Compound & Space group & System & experiment & Functional & Remark & Result \\
\hline
roquesite (copper indium sulfide) & - & rhodium substitutional on copper (Rh(Cu)), 1 out of 8 & - & r²SCAN+D3(BJ) & - & total spin magnetic moment of the cell 2.074 μB; max. atomic spin moment ms 1.219 μB \\
La3RuIn & - & slab model of the (10-10) surface, approximately 13 Å thick, indexed in the ordered unit cell, with Y on the outermost La sites & - & DFT-PBEsol & - & average nearest-neighbor distance ⟨dNN⟩ 2.879 Å; vertical distance between the top and bottom atoms 10.93 Å; dNN between a substituted site and the rest of the film 2.623 Å \\
TaNiAl2 & P4/mmm & (110) slab, 4.0 Å thick layer & - & TASK & - & mean density of states in a window of roughly ±0.2 eV centred on EF 0.330 states/eV per atom \\
Ta2Cr2MoFe & C2/m & - & - & AM05 & - & mean density of states in a window of roughly ±0.4 eV centred on EF 1.182 states/eV per atom; spin polarization near the Fermi level 8.42 %; max. atomic spin moment ms 1.250 μB \\
Zr2TiS6 & P-3m1 & nitrogen substitutional on sulfur (N(S)) (site 2 of 3), 1 out of 24 & - & vdW-DF2 & doubtful: the moment doesn't fit the electron count, so bands are partly filled on this k-mesh & total spin magnetic moment of the cell 0.559 μB; max. atomic spin moment ms 0.077 μB \\
PdCrO4 & I41md & molybdenum substitutional on chromium (Mo(Cr)), 1 out of 4 & - & DFT-r2SCAN & - & mean density of states in a window of roughly ±0.4 eV centred on EF 0.289 states/eV per atom; spin polarization near the Fermi level 59.86 %; total spin magnetic moment of the cell 7.902 μB; max. atomic spin moment ms 2.174 μB \\
Rb4Na2BiAs & C2/m & - & - & DFT (LDA) & doubtful: it includes the strain energy of another functional's geometry & ΔEf -0.4 eV/atom \\
InS & Pnnm & - & band gap 2.07 eV (β, orthorhombic, indirect) & PBEsol0 & - & computed width of the largest electronic gap close to EF 2.666 eV; computed E_gap (HOMO-LUMO) 2.666 eV \\
Cd4HgS4Se & Imm2 & (010) surface, 8.3 Å film & - & PBEsol+D3(BJ) & - & computed band gap 1.3 eV \\
Ba2CuBiO6 & I4/mmm & neutral Bi vacancy, 40-atom cell & - & revTPSS & doubtful: the moment doesn't fit the electron count, so bands are partly filled on this k-mesh & total spin magnetic moment of the cell 2.411 μB; max. atomic spin moment ms 0.318 μB \\
CsZnAs & C2/m & - & - & DFT-PBEsol & - & θD from the mean sound velocity 157.3 K \\
NiAs-type titanium monoselenide & - & silver substitutional on titanium (Ag(Ti)), 1 out of 18 & - & mBEEF & doubtful: it includes the strain energy of another functional's geometry & energy of substitution 2.1 eV \\
KTaN2 & I-42d & neutral oxygen interstitial defect (O(i)), 32-atom supercell, referenced to the pure elements & - & TM & doubtful: it includes the strain energy of another functional's geometry & formation energy E_f -0.9 eV \\
Sr4O3F2 & C2/m & (010) slab, 7.2 Å thick layer & - & HSEsol & - & computed minimum direct energy gap 3.110 eV \\
Hf2ZrSn2Se10 & P-1 & neutral vacant tin site (Va(Sn)), 30-atom supercell, referenced to the pure elements & - & r²SCAN+D3(BJ) & doubtful: it includes the strain energy of another functional's geometry & formation energy E_f 3.8 eV \\
CaNi2Ga & C2/m & Na substituting for Ca (20-fold site), 1 in 9 & - & DFT-HSE06 & - & mean density of states in a window of roughly ±0.4 eV centred on EF 0.344 states/eV per atom \\
Hf2CuGa & Fm-3m & cobalt substitutional on copper (Co(Cu)), doped with 12.5% cobalt & - & DFT-r2SCAN & - & cell parameter a 6.513 Å; mean dopant-site bond length (CN = 8) 2.813 Å; ΔV_atom/V_atom -0.195 % \\
HfTaVC2 & R3m & - & - & DFT-PBEsol & without LO-TO splitting & highest optical phonon frequency at Γ 670 1/cm \\
LaYBi & I4/mmm & Sr substituting for La, 1 in 10 & - & DFT-HSE06 & - & mean density of states in a window of roughly ±0.4 eV centred on EF 0.753 states/eV per atom \\
Sc3TaNb2C6 & C2/m & - & - & DFT-HSE06 & doubtful: it includes the strain energy of another functional's geometry & ΔEf -0.8 eV/atom \\
LaPt2PdSi2 & C2/m & aluminum substitutional on platinum (Al(Pt)), 1 out of 8 & - & DFT-r2SCAN & - & energy of substitution 1.6 eV \\
zinc telluride & P6422 & tin substitutional on tellurium (Sn(Te)), 1 out of 12 & - & DFT (LDA) & - & computed E_gap (HOMO-LUMO) 0.000 eV \\
BaAg2SiS2Te2 & C2 & - & - & DFT-PBEsol & - & ΔEf -0.7 eV/atom \\
Na2Li2HfO4 & C2/m & - & - & DFT-HSE06 & - & computed minimum direct energy gap 4.918 eV \\